Calculated properties

Formula, Space group, Case, Theory, Remark, Result
4H-silicon carbide, "P6_3mc, #186", "In at the Si position (In_Si), in its lowest form at each charge", DD-r2SCAN, not checked against measurements, E(0/-) - E_VBM 0.63 eV; pressure derivative of the (0/-1) level position above the valence-band maximum 2 meV/GPa; d[EC − ε(0/-1)]/dP 1 meV/GPa
monoclinic hafnia, "P2_1/c, #14", "N–H complex (N_i–H_i), net spin 1 μB at charge +1 and 0 μB at charge 0, in a metastable form at charge 0", DD-r2SCAN, one charge is never the lowest (negative U), E(+/0) - E_VBM 2.62 eV; E_CBM - E(+/0) 3.96 eV